Within transition-state theory on rev-vdW-DF2//r2SCAN+rVV10, the reaction OH* + CF3COOH → O2CCF3* + H2O (surface group's replacement) on amorphous SiO2 with 4.1 OH per nm² (1.45 nm² cell) (remark: not checked against measurements; one patch of a glass that a learned potential made) is found to have a log10 of the rate of crossing the barrier in s⁻¹ (from the gas at 1 Torr, per free site, 100 °C) of -3.6, a log10 of the rate of crossing the barrier in s⁻¹ (from the gas at 1 Torr, per free site, 200 °C) of -3.1, a log10 of the rate of crossing the barrier in s⁻¹ (from the gas at 1 Torr, per free site, 300 °C) of -2.7, a log10 of the rate of crossing the barrier in s⁻¹ (from the gas at 1 Torr, per free site, 400 °C) of -2.4, a log10 of the rate constant of crossing the barrier in s⁻¹ (from the adsorbed state, 100 °C) of -2.9 and a log10 of the rate constant of crossing the barrier in s⁻¹ (from the adsorbed state, 200 °C) of 0.1.
The reaction GeH4(g) + Cl* → GeH3* + HCl(g) (exchange with a surface group; the two bonds swap partners) at a surface Si atom on Cl-covered Si(001)-2×1 (2.36 nm² cell) was studied in transition-state theory on ωB97M-V//r2SCAN+rVV10 (remark: not checked against measurements), where its log10 of the rate of crossing the barrier in s⁻¹ (from the gas at 1 Torr, per free site, 400 °C) equals -10.6, its log10 of the rate of crossing the barrier in s⁻¹ (from the gas at 1 Torr, per free site, 600 °C) equals -7.4, its log10 of the rate of crossing the barrier in s⁻¹ (from the gas at 1 Torr, per free site, 800 °C) equals -5.4 and its log10 of the rate of crossing the barrier in s⁻¹ (from the gas at 1 Torr, per free site, 1000 °C) equals -3.9.
Within transition-state theory on r2SCAN+rVV10, the reaction Si2H6(g) → SiH3* + SiH3* (dissociative adsorption; SiH3 goes to the Si atom and SiH3 to the Ge atom) at the two atoms of one dimer (bare Si and bare Ge) on strained Si₀.₅Ge₀.₅(001)-(2×1):H, lattice-matched in plane to Si (−2.0%), with the reaction site excluded from the H coverage (periodic surface cell, 2.36 nm²) (remark: this method missed its lab check on barriers; one random arrangement of the alloy) is found to have a log10 of the rate of crossing the barrier in s⁻¹ (from the gas at 1 Torr, per free site, 400 °C) of 0.4, a log10 of the rate of crossing the barrier in s⁻¹ (from the gas at 1 Torr, per free site, 600 °C) of 0.8, a log10 of the rate of crossing the barrier in s⁻¹ (from the gas at 1 Torr, per free site, 800 °C) of 1.1, a log10 of the rate of crossing the barrier in s⁻¹ (from the gas at 1 Torr, per free site, 1000 °C) of 1.3, a log10 of the rate constant of crossing the barrier in s⁻¹ (from the adsorbed state, 400 °C) of 7.5 and a log10 of the rate constant of crossing the barrier in s⁻¹ (from the adsorbed state, 600 °C) of 8.6.